First-principles data

[r²SCAN+U+rVV10] Mn2CoBiO6 (Pmc2_1): ΔHf = -1.67 eV/atom
[r²SCAN+rVV10] Pd5As3 (Pm): density = 9.95 g/cm³, energy relative to competing phases = 58 meV/atom, cohesive energy = 4.25 eV/atom, Fermi-level density of states = 0.33 per eV per atom
[DFT-r2SCAN] IrMn2 (P4/mmm) (remark: the magnetic order is undecided): net magnetization = 0.07 μB per atom
[DFT-r2SCAN] Pt3MgO4 (Cmmm), (201) facet: work function = 5.05 eV